{"compound": "Rh3Mg2Ga", "space_group": "P4/mmm", "method": "HSEsol", "average volume per atom [Å³/atom]": 13.9}
{"compound": "GaAlBAs3", "space_group": "Imm2", "method": "LDA", "theoretical band gap [eV]": 0.65}
{"compound": "MnZn11Ga", "space_group": "No. 8", "method": "GGA-PBEsol", "DOS near E_F (about ±0.4 eV) [states/eV per atom]": 0.352, "near-E_F spin polarization [%]": -22.94, "max. atomic spin moment m_s [μ_B]": 1.979}
{"compound": "Pb3SnSe2Te2", "space_group": "No. 1", "system": "Bi at the Te position (Bi_Te) (next to 4 Pb and 2 Sn), substituted fraction x = 1/8", "method": "r²SCAN", "remark": "doubtful: it includes the strain energy of another functional's geometry", "substitutional energy [eV]": 1.53}
{"compound": "Ca2ScO3", "space_group": "Immm", "system": "(001) surface, 14.8 Å film", "method": "HSE03", "DOS near E_F (about ±0.2 eV) [states/eV per atom]": 0.238}
{"compound": "ZnCN2", "space_group": "No. 166", "system": "(11-20) surface, 9.7 Å slab", "method": "GGA-PBEsol", "valence band maximum below the vacuum level [eV]": 5.50}
{"compound": "Th2S3-type Ti2O3", "expt.": "Ti2O3 (corundum, R-3c): band gap = 0.1 eV (approximate, low-temperature insulating phase)", "method": "HISS", "theoretical largest energy gap near the Fermi level [eV]": 1.169, "theoretical energy of the lowest unoccupied state relative to the highest occupied state [eV]": 1.169}
{"compound": "Ti4Fe5Ga", "space_group": "P4/mmm", "system": "(110) surface, 8.2 Å film", "method": "r²SCAN", "remark": "doubtful", "net magnetic moment μ [μB/atom]": 0.54}
{"compound": "RbAgPtF6", "space_group": "No. 149", "system": "O at the F position (O_F), 5.56% O doping", "method": "r²SCAN", "average distance from the dopant site to its nearest neighbor [Å]": 1.890, "atomic volume change ΔΩ/Ω_0 [%]": -4.261}
{"compound": "ZrPd5Ag2", "space_group": "I4/mmm", "system": "(100) surface, 10.1 Å film", "method": "HSE12", "remark": "doubtful: it includes the strain energy of another functional's geometry", "E_surf [J m-2]": 1.44}
{"compound": "Pt2SSe2Te", "space_group": "P21", "system": "sheet, 4 layers", "method": "HSE06", "theoretical minimum direct energy gap [eV]": 1.089, "m_h* (harmonic average over directions) [m0]": 0.810}
{"compound": "Mg2NiO3", "space_group": "No. 164", "system": "(11-20) surface, 8.9 Å slab", "method": "HISS", "EA [eV]": 2.15}
{"compound": "TaMoS3Se", "space_group": "No. 8", "system": "two-dimensional crystal, 3L", "method": "rVV10", "remark": "doubtful", "WF [eV]": 5.87}
{"compound": "Ac4Cu2Ag2O4SeS3", "space_group": "No. 42", "method": "r²SCAN", "m_h* (harmonic average over directions) [m0]": 0.744, "ΔH_mix relative to Ac4Cu4O4SeS3 (I4mm) and Ac4Ag4O4SeS3 (I4mm) [meV/atom]": 19.97}
{"compound": "Ba3CaMg2", "space_group": "No. 123", "method": "PET-OMat-S (machine-learned potential)", "c44 [GPa]": 12.56, "Poisson's ratio (Voigt–Reuss–Hill average)": 0.260, "polycrystalline P-wave velocity [km/s]": 2.647, "polycrystalline transverse sound velocity [km/s]": 1.508, "θ_D from elastic constants [K]": 139.4}
{"compound": "Sr2CdO3", "space_group": "No. 44", "system": "Zn at the Cd position (Zn_Cd), substituted fraction x = 1/5", "method": "GGA-PBEsol", "substitutional energy [eV]": -0.32}
{"compound": "Rb2KAg3Sb2", "space_group": "R-3m", "system": "neutral K-on-Rb antisite, 32-atom cell, from the pure elements", "method": "HSE06", "remark": "doubtful: it includes the strain energy of another functional's geometry", "E_form [eV]": -0.10}
{"compound": "PdSn", "space_group": "No. 194", "system": "(10-10) surface, 7.1 Å slab", "method": "GGA-PBEsol", "DOS near E_F (about ±0.2 eV) [states/eV per atom]": 0.463}
{"compound": "Y2ScIn3Se6", "space_group": "No. 12", "system": "Pb at the In position (Pb_In) (site 2 of 2), substituted fraction x = 1/12", "method": "MS1", "remark": "doubtful: it includes the strain energy of another functional's geometry", "substitutional energy [eV]": 1.02}
{"compound": "Cd2HgSeTe2", "space_group": "No. 36", "system": "Bi at the Se position (Bi_Se), substituted fraction x = 1/6", "method": "HSE06", "theoretical largest energy gap near the Fermi level [eV]": 0.477, "theoretical energy of the lowest unoccupied state relative to the highest occupied state [eV]": 0.000}
{"compound": "Pd3In", "space_group": "Pm-3m", "system": "Cr substituting for In, 1 in 8", "method": "LDA", "remark": "doubtful", "total spin magnetic moment of the cell [μ_B]": 2.115}
{"compound": "Fe8Sn", "space_group": "No. 139", "system": "(001) surface, 3.6 Å slab", "method": "r²SCAN", "DOS near E_F (about ±0.2 eV) [states/eV per atom]": 1.134, "near-E_F spin polarization [%]": -60.18, "max. atomic spin moment m_s [μ_B]": 3.057}
{"compound": "HAlSO5", "space_group": "No. 15", "system": "neutral vacant Al site (Vac_Al), supercell size: 32 atoms, reference: pure elements", "method": "r²SCAN", "E_form [eV]": 13.96}
{"compound": "Ir4Rh", "space_group": "No. 166", "system": "(10-11) surface, 9.3 Å slab", "method": "HSE12s", "theoretical band gap [eV]": 0.00}